DFT results

At the r2SCAN level, a (11-20)-oriented surface of trigonal Ta2NbWC2 in P3m1, #156 (film 9.3 angstroms in thickness) shows a surface energy of 3.59 J m-2. At the TM level, a (010)-oriented surface of monoclinic CaO2 in C2/c, #15 (film 5.3 angstroms in thickness) (remark: doubtful: it includes the strain energy of another functional's geometry) shows a surface energy of 1.54 J m-2.